First-principles data

hexagonal MnAuS2 (P63/mmc), double counting: fixed, kelvin: 600 / r2SCAN+DMFT at 600 K with a fixed double counting, paramagnetic / paramagnet's gap by DMFT: 0.0 eV
tetragonal Cr2GeO6 (P42/mnm), double counting: following, kelvin: 600 / r2SCAN+DMFT at 600 K, paramagnetic / paramagnet's gap by DMFT: 0.0 eV / paramagnet's largest lasting local moment along one axis by DMFT: 1.96 μB / largest instantaneous local moment along one axis by DMFT: 2.32 μB
CuAu-type NiPt, double counting: fixed, kelvin: 600 / r2SCAN+DMFT at 600 K with a fixed double counting, paramagnetic / paramagnet's gap by DMFT: 0.0 eV; vs experiment: Pt0.5Ni0.5 (alloy, disordered fcc, Fm-3m): band gap = 0 eV (a metal, no gap)
C15 HfCo2 (Fd-3m), double counting: fixed, kelvin: 600 / r2SCAN+DMFT at 600 K with a fixed double counting, paramagnetic / paramagnet's gap by DMFT: 0.0 eV
cubic CaCu5V2O12 (Pn-3), double counting: following, kelvin: 1000 / r2SCAN+DMFT at 1000 K, paramagnetic / paramagnet's gap by DMFT: 0.0 eV / paramagnet's largest lasting local moment along one axis by DMFT: 0.77 μB
rhombohedral Gd2VO2Se2 (R-3m), double counting: following, kelvin: 600 / r2SCAN+DMFT at 600 K, paramagnetic / paramagnet's gap by DMFT: 2.4 eV / paramagnet's largest lasting local moment along one axis by DMFT: 3.00 μB / largest instantaneous local moment along one axis by DMFT: 3.08 μB